compound & case & functional & remark & length of the new Al-C bond in the product [Å] \\
\hline
non-crystalline Al$_2$O$_3$ with 7.2 surface OH groups per square nanometer & reaction OH* + BuCCH → C6H9* + H2O (BuCCH = 1-hexyne), 1.11 nm² cell & r2SCAN+rVV10 & one patch of a glass that a learned potential made; the slab has a lower form & 2.09 \\